Task: estimate the r2SCAN+rVV10 result for the SiO2(001) [P41212]/cubic Ni(100) interface (remark: an idealized interface; this method failed its lab check).
Answer: inverse interface capacitance with frozen ions -3.1 m²/F and added equivalent oxide thickness with frozen ions -1.1 Å

Q: What does r2SCAN+rVV10 give for the orthorhombic Si2N2O(010)/cubic Nb(100) interface (remark: an idealized interface; this method failed its lab check)?
A: The inverse interface capacitance with frozen ions is -1.4 m²/F and the added equivalent oxide thickness with frozen ions is -0.5 Å.

Task: estimate the r2SCAN+rVV10 result for P63mc BeO(11-20) on P-6m2 WN(10-10) (remark: an idealized interface; this method failed its lab check).
Answer: inverse interface capacitance with frozen ions 9.8 m²/F and added equivalent oxide thickness with frozen ions 3.4 Å

Task: estimate the r2SCAN+rVV10 result for the cubic SiC2N4(100) (distorted by relaxation)/tetragonal WSi2(001) interface (remark: an idealized interface; this method failed its lab check).
Answer: inverse interface capacitance with frozen ions -2.9 m²/F and added equivalent oxide thickness with frozen ions -1.0 Å

Q: What does r2SCAN+rVV10 give for P63mc BeO(10-10) on Fm-3m Pt(100) (remark: an idealized interface; this method failed its lab check)?
A: The inverse interface capacitance with frozen ions is -0.8 m²/F and the added equivalent oxide thickness with frozen ions is -0.3 Å.

Q: What does r2SCAN+rVV10 give for R-3c Al2O3(0001) on Im-3m Nb(111) (remark: an idealized interface; this method failed its lab check)?
A: The inverse interface capacitance with frozen ions is -0.5 m²/F and the added equivalent oxide thickness with frozen ions is -0.2 Å.

Q: What does r2SCAN+rVV10 give for the monoclinic La2SiO5(010)/tetragonal IrO2(110) interface (remark: an idealized interface; this method failed its lab check)?
A: The inverse interface capacitance with frozen ions is 2.3 m²/F and the added equivalent oxide thickness with frozen ions is 0.8 Å.

Q: What does r2SCAN+rVV10 give for P42/nmc HfO2(001), distorted by relaxation, on Fm-3m ZrN(100) (remark: an idealized interface; this method failed its lab check)?
A: The inverse interface capacitance with frozen ions is 0.2 m²/F and the added equivalent oxide thickness with frozen ions is 0.1 Å.

Q: What does r2SCAN+rVV10 give for P42/nmc ZrO2(100), distorted by relaxation, on Fm-3m CoSi2(110), which rearranged (remark: an idealized interface; this method failed its lab check)?
A: The inverse interface capacitance with frozen ions is 0.5 m²/F and the added equivalent oxide thickness with frozen ions is 0.2 Å.

Task: estimate the r2SCAN+rVV10 result for P-3m1 La2O3(0001) on Fm-3m Pd(100) (remark: an idealized interface; this method failed its lab check).
Answer: inverse interface capacitance with frozen ions -0.6 m²/F and added equivalent oxide thickness with frozen ions -0.2 Å

Task: estimate the r2SCAN+rVV10 result for the tetragonal Zr3GeO8(001)/cubic NbN(100) interface (remark: carriers leaked into the film; an idealized interface; this method failed its lab check).
Answer: inverse interface capacitance with frozen ions -1.1 m²/F and added equivalent oxide thickness with frozen ions -0.4 Å

Q: What does r2SCAN+rVV10 give for the cubic BaF2(111)/cubic RuAl(111) interface (remark: an idealized interface; this method failed its lab check)?
A: The inverse interface capacitance with frozen ions is -2.8 m²/F and the added equivalent oxide thickness with frozen ions is -1.0 Å.